- Mo3SiC [Cmcm]: rVV10 calculated band gap 0.00 eV